Computed values

## Ag3BiSe4 [P-43m]
DFT-PBEsol results
lowest zone-centre optic mode frequency (negative when imaginary): 27.67 cm^-1

## Ag3VTe4 [P-43m], -1% isotropic strain within the (110) plane
DFT-HSE06 results
lowest zone-centre optic mode frequency (negative when imaginary): 33.07 cm^-1

## β-GaSe [P63/mmc]
DFT (LDA) results
lowest zone-centre optic mode frequency (negative when imaginary): 21.84 cm^-1

## PtZn2 [P-3m1]
AM05 results
lowest zone-centre optic mode frequency (negative when imaginary): 81.64 cm^-1